formula	system	functional	remark	quadrupole coupling eQVzz/h of ⁶⁹Ga [MHz]	field-gradient asymmetry η	net spin on the atom (in its Voronoi cell) [electrons]	net s spin on the atom (in its PAW sphere) [electrons]	net p spin on the atom (in its PAW sphere) [electrons]	net d spin on the atom (in its PAW sphere) [electrons]
α-GaN	$\mathrm{Li_{Ga}}$, charge +1, spin 3/2, about Cs symmetry, nucleus: Ga with 4 N at 1.92 to 1.95 Å, 1.95 Å from the atom with the most spin, mean of 4 alike	HSE06	a lower, rearranged state exists; the ground state is unsure	13.9	0.37	-0.006	-0.006	-0.009	0.010